Computed values

1. Bi2TeO6 [Cmce], -1% (100) biaxial strain: DFT (r2SCAN) volume 13.2 Å^3/atom
2. CsRbWO4 [I-4]: r2SCAN+rVV10 theoretical min. direct gap 4.770 eV
3. Mn4OsGa [C2/m]: PET-OMat-S (machine-learned potential) formation energy -0.01 eV atom⁻¹
4. Rb3KZn2Pb2 [Pm], -0.75% (001) biaxial strain: hybrid DFT (HSE06) theoretical min. direct gap 0.740 eV
5. Cr3Co [Pm-3n], +0.8% uniaxial strain parallel to [001]: DFT-PBEsol energy difference ΔE with respect to the unstrained lattice 0.870 meV/atom, uniaxial tensile stress (negative in compression) 3.369 GPa
6. ZnN3 [P2_1/c]: revM06 theoretical energy band gap 3.94 eV
7. B3Al5As3Bi5 [R3m]: SOGGA theoretical energy band gap 0.00 eV
8. Co2PtNi3 [P3m1]: WC formation energy 0.06 eV atom⁻¹
9. FeMg2Al3Ga3 [P-62m]: DFT-PBEsol volume 17.0 Å^3/atom
10. PtCoAl [C2/m]: DFT (r2SCAN) near-Fermi-level density of states (DOS, window half-width ≈ 0.2 eV) 0.514 states/eV per atom, spin polarization ratio near the Fermi energy -39.38 %, maximum local spin moment 1.767 μB
11. Cd8SeS3Te4 [C2]: PET-OMat-S (machine-learned potential) formation energy -0.54 eV atom⁻¹
12. ZnAl2SnO6 [R3]: DFT (r2SCAN) formation energy -2.52 eV atom⁻¹